{"compound": "PaRh6SbAs3", "space_group": "P-6m2, hexagonal", "method": "r2SCAN", "crystallographic density Dx [g/cm^3]": 10.96, "signed distance to the hull of all other phases (positive above) [meV per atom]": 56, "E_coh [eV per atom]": 5.18, "density of states at the Fermi level [per eV per atom]": 0.56}
{"compound": "CuTcO4", "space_group": "R3, rhombohedral", "method": "r2SCAN", "crystallographic density Dx [g/cm^3]": 3.01, "signed distance to the hull of all other phases (positive above) [meV per atom]": 89, "E_coh [eV per atom]": 4.78}
{"compound": "Rb2LuCl5", "space_group": "Fddd, orthorhombic", "method": "PBE", "crystallographic density Dx [g/cm^3]": 2.67, "signed distance to the hull of all other phases (positive above) [meV per atom]": 51, "E_coh [eV per atom]": 3.75}
{"compound": "CaPt5", "space_group": "P6/mmm", "method": "r2SCAN", "crystallographic density Dx [g/cm^3]": 15.50, "signed distance to the hull of all other phases (positive above) [meV per atom]": -27, "E_coh [eV per atom]": 5.67, "density of states at the Fermi level [per eV per atom]": 0.52}